Simulation summary

Q: What does r²SCAN+rVV10 give for the (110) surface of stannite CuZn2InS4 in I-42m?
A: The surface energy is 0.69 J/m².

Q: What does r²SCAN give for the (10-12) surface of Sr4Zn3Si5 in P-6m2?
A: The surface energy is 0.88 J/m².

Q: What does r²SCAN give for Ge7Si25(011) surface in P1, No. 1 (remark: may be polar)?
A: The surface energy is 1.52 J/m².

Task: estimate the r²SCAN+rVV10 result for TiCs2Se4(11-2) surface in C2/m, No. 12.
Answer: surface energy 0.25 J/m²

Task: estimate the r²SCAN result for InPd3Mg2(12-32) surface in R-3m, No. 166.
Answer: surface energy 1.02 J/m²

Task: estimate the r²SCAN result for CoHfGe(112) surface in Pnma, No. 62.
Answer: surface energy 2.05 J/m²

Q: What does r²SCAN give for PdNb2(001) surface in Fmmm, No. 69?
A: The surface energy is 1.95 J/m².

Q: What does r²SCAN give for AlNaO2(011) surface in Pna2_1, No. 33?
A: The surface energy is 1.47 J/m².

Q: What does r²SCAN give for the (104) surface of SrZn2Ge2 in I4/mmm?
A: The surface energy is 0.71 J/m².

Task: estimate the r²SCAN+rVV10 result for D023-Ga3Zr(114) surface.
Answer: surface energy 1.37 J/m²

Q: What does r²SCAN give for InCa2SbN4(230) surface in Pmn2_1, No. 31?
A: The surface energy is 0.83 J/m².

Q: What does r²SCAN+rVV10 give for Sc5AsTe5(010) surface in C2/m, No. 12?
A: The surface energy is 0.50 J/m².